Calculated properties

| Crystal | Symmetry | System | Method | Remark | Maximum zone-center phonon frequency (no LO-TO splitting) [cm-1] |
|---|---|---|---|---|---|
| cubic GeTiO3 | - | - | DFT (PBEsol) | without LO-TO splitting | 579 |
| KRbInNaCl6 | F-43m | - | PET-OMat-S (machine-learned potential) | without LO-TO splitting | 285 |
| CaPbTi2O6 | Pmm2 | - | SevenNet-0 (machine-learned potential) | without LO-TO splitting | 768 |
| Sc2GaAlO6 | #146 | - | MACE-MPA-0 (machine-learned potential) | without LO-TO splitting | 655 |
| Sr2ScNbO6 | #123 | - | DFT (PBE) | without LO-TO splitting | 757 |
| HfTiIr2Si4 | #6 | - | PET-MAD-S 1.6 (machine-learned potential) | without LO-TO splitting | 477 |
| Mg5Se2Te3 | #12 | - | PET-OMAD-S (machine-learned potential) | without LO-TO splitting | 223 |
| Cr3TaCN3 | #156 | +1.6% uniaxial strain along [0001], other dimensions held | DFT (PBEsol) | without LO-TO splitting | 727 |
| ScAlGaN3 | C2/c | - | PET-MAD-S 1.6 (machine-learned potential) | without LO-TO splitting | 721 |
| CsPbIBr2 | P4/mmm | - | SevenNet-l3i5 (machine-learned potential) | without LO-TO splitting | 71 |
| NbTi | Pm-3m | - | PET-OMat-S (machine-learned potential) | without LO-TO splitting | 210 |
| θ-CuGa2 | #123 | - | r2SCAN meta-GGA | without LO-TO splitting | 247 |